## As2CaCo2(101) surface (space group I4/mmm), thickness t = 7.4 Å
CHGNet 0.3.0 (machine-learned potential) results
γ_surf: 0.79 J m-2

## Ge2MoSi2W(010) surface (space group Cm), thickness t = 9.8 Å
PET-OMat-S (machine-learned potential) results
γ_surf: 2.13 J m-2